First-principles data

At the LAK on r²SCAN geometries level, ZnO (P63mc) with Bi on 1.39% of the Zn sites (5.9×10²⁰ cm⁻³) (periodic array of neutral dopants, at the undoped r2SCAN lattice, no spin-orbit coupling) (remark: the same calculation in HSE06 missed its lab check) shows a rigid-band optical mass m*_opt along c of the undoped crystal at matched electron density of 0.389 m0 and an optical mass tensor component normal to c for undoped host bands rigidly filled to the same electron density of 0.403 m0.

According to HSE06 on r²SCAN geometries, InAlP2 (P-4m2) with Se on 6.25% of the P sites (1.4×10²¹ cm⁻³) (ordered alloy, periodic array of neutral dopants, at the undoped r2SCAN lattice, no spin-orbit coupling) (remark: this method missed its lab check) has a rigid-band optical mass m*_opt along c of the undoped crystal at matched electron density of 0.365 m0 and an optical mass tensor component normal to c for undoped host bands rigidly filled to the same electron density of 0.487 m0.

According to TASK on r²SCAN geometries, ZnO:Ti (P63mc, [Ti] = 2.6×10²¹ cm⁻³, 6.25% of Zn sites) (periodic array of neutral dopants, at the undoped r2SCAN lattice, site symmetry m, no spin-orbit coupling) (remark: the same calculation in HSE06 missed its lab check; another form is close in energy, and other methods may prefer it) has a rigid-band optical mass m*_opt along c of the undoped crystal at matched electron density of 0.545 m0 and an optical mass tensor component normal to c for undoped host bands rigidly filled to the same electron density of 0.567 m0.

At the HSE06 on r²SCAN geometries level, InAlP₂ in the P-4m2 structure with 6.25% substitution of Al by Si (6.8×10²⁰ cm⁻³) (ordered alloy, periodic array of neutral dopants, at the undoped r2SCAN lattice, no spin-orbit coupling) (remark: this method missed its lab check) shows a rigid-band optical mass m*_opt along c of the undoped crystal at matched electron density of 0.353 m0 and an optical mass tensor component normal to c for undoped host bands rigidly filled to the same electron density of 0.482 m0.

At the TASK on r²SCAN+rVV10 geometries level, HfS₂(P-3m1):Br_S 1.04%, 3.1×10²⁰ cm⁻³ (bulk layered crystal, periodic array of neutral dopants, at the undoped r2SCAN+rVV10 lattice, no spin-orbit coupling) (remark: the same calculation in HSE06 missed its lab check) shows a rigid-band optical mass m*_opt along c of the undoped crystal at matched electron density of 2.86 m0 and an optical mass tensor component normal to c for undoped host bands rigidly filled to the same electron density of 0.492 m0.

At the r²SCAN on r²SCAN+rVV10 geometries level, Ti-substituted 2H-MoSe₂ (P63/mmc, 4.17% of Mo replaced, N_Ti = 6.7×10²⁰ cm⁻³) (bulk layered crystal, periodic array of neutral dopants, at the undoped r2SCAN+rVV10 lattice, no spin-orbit coupling) (remark: the same calculation in HSE06 missed its lab check) shows an optical mass for E ∥ c in the rigid-band model of the undoped crystal at matched hole density of 1.34 m0 and an optical mass for E ⊥ c in the rigid-band model of the undoped crystal at matched hole density of 0.893 m0.